DFT results

Hf2InC MAX phase in P63/mmc | DFT (r2SCAN) | density of states within about 0.2 eV of the Fermi level 0.230 states/eV per atom
AgAlGa₂La in No. 44 | DFT (r2SCAN) | density of states within about 0.2 eV of the Fermi level 0.243 states/eV per atom | Drude plasma energy (mean over directions) 4.008 eV | resistivity times mean free path, ρλ (mean over directions) 23.40 10⁻¹⁶ Ω m²
La₂Mg in No. 63, -1% biaxial strain in the (001) plane | MS1 | density of states within about 0.2 eV of the Fermi level 1.087 states/eV per atom
HfNiRuSc in No. 216 | DFT (r2SCAN) | density of states within about 0.2 eV of the Fermi level 0.654 states/eV per atom | mean Fermi velocity 4.630 10⁵ m/s | Drude plasma energy (mean over directions) 5.204 eV | resistivity times mean free path, ρλ (mean over directions) 9.509 10⁻¹⁶ Ω m²
body-centered cubic V, +1.5% uniaxial strain along [111] | r²SCAN+rVV10 (remark: doubtful: the average over energy may be far from the value at the Fermi level itself, and can even change the other way) | density of states within about 0.2 eV of the Fermi level 1.684 states/eV per atom
Ba₂CaO₆Ta in No. 12 | OFR2 | density of states within about 0.2 eV of the Fermi level 0.973 states/eV per atom
LaGa3 in Pmmn | DFT (r2SCAN) | density of states within about 0.2 eV of the Fermi level 0.248 states/eV per atom
GePb₂Si₇ in No. 160, on the lattice of Sn2GeSi7 | DFT (LDA) | density of states within about 0.2 eV of the Fermi level 0.114 states/eV per atom
Au₃BiInSn in No. 146, +5.4% shear strain between [11-20] and [1-100] | HISS+SOC | density of states within about 0.2 eV of the Fermi level 0.300 states/eV per atom | energy relative to the unstrained cell 1.740 meV/atom | shear stress 0.457 GPa
InTi₅ in No. 189, -1% biaxial strain in the (0001) plane | DFT (PBEsol) | density of states within about 0.2 eV of the Fermi level 0.925 states/eV per atom | energy relative to the unstrained cell 2.499 meV/atom | mean in-plane stress, positive in tension -2.355 GPa
AlMgNi₂ in No. 123 | WC | density of states within about 0.2 eV of the Fermi level 0.537 states/eV per atom | mean Fermi velocity 4.887 10⁵ m/s
Ge₅Pb₃ in No. 38 | DFT (r2SCAN) | density of states within about 0.2 eV of the Fermi level 0.164 states/eV per atom
Fe5SiAs in P4/mmm | DFT (PBEsol) | density of states within about 0.2 eV of the Fermi level 1.110 states/eV per atom | spin polarisation near the Fermi level -68.07 % | shear modulus (Hill average) 44.91 GPa | Young's modulus (Hill average) 125.1 GPa | elastic constant C11 299.4 GPa | elastic constant C12 114.8 GPa
MoP in No. 187, +1.2% shear strain between [11-20] and [0001] | DFT (PBEsol) | density of states within about 0.2 eV of the Fermi level 0.387 states/eV per atom | mean Fermi velocity 6.274 10⁵ m/s | energy relative to the unstrained cell 1.146 meV/atom | shear stress 2.182 GPa
HfTe₂ in No. 186, +2% biaxial strain in the (0001) plane, other dimensions held | rVV10 | density of states within about 0.2 eV of the Fermi level 0.234 states/eV per atom | energy relative to the unstrained cell 6.876 meV/atom | mean in-plane stress, positive in tension 1.655 GPa
AlCu₂Ir in No. 216 | DFT (PBEsol) | density of states within about 0.2 eV of the Fermi level 0.347 states/eV per atom | mean Fermi velocity 7.264 10⁵ m/s | elastic constant C11 191.8 GPa | elastic constant C12 202.4 GPa | elastic constant C44 116.1 GPa